The (001) surface of CsRu(CN)3 [P4bm] was studied in r2SCAN+rVV10, where its surface energy σ equals 0.55 J/m2. chalcopyrite CdGeAs2 was studied in QSGW, where its QSGW direct band gap equals 0.65 eV. In the lab, it shows a band gap of 0.53 eV (chalcopyrite, 298 K). Within r2SCAN+rVV10, RhAsS [P213, No. 198] is found to have an atomic volume of 16.2 Å^3/atom. Within r2SCAN+U, Ra2BaCoO4(O2) [C2/c, No. 15] is found to have a calculated smallest direct band-gap energy Eg,dir of 1.61 eV and a calculated band gap including spin-orbit coupling of 1.60 eV. CaOs3B2 [P6/mmm] was studied in r2SCAN, with independent particles, where its extinction coefficient κ of the film at a wavelength of 193 nm equals 2.03, its film n at 193 nm equals 1.96 and its thickness for OD 3 at 193 nm equals 52 nm. Lu4HfGe2O12 [Cm, No. 8] was studied in Boltzmann equation in r2SCAN, where its wave-like tunneling fraction of the lattice thermal conductivity at 300 K from the Boltzmann transport equation with r2SCAN equals 3.79 %, its lattice thermal conductivity anisotropy ratio κ_max/κ_min at 300 K (BTE, r2SCAN) equals 1.22, its smallest eigenvalue of the κL tensor at 300 K (r2SCAN-BTE) equals 10.71 W/mK, its mean relative spectral width of the phonon modes at 300 K from Boltzmann transport theory at the r²SCAN level equals 1.28 % and its r²SCAN-calculated mean κph at 300 K equals 11.7 W/mK. Within DFT (r2SCAN), Cu2AuVSe4 [P-42m, No. 111] is found to have a formation energy of -0.48 eV/atom. Na4CoGa3O8 [R-3m, No. 166] was studied in r2SCAN+rVV10, where its compression modulus equals 160 GPa.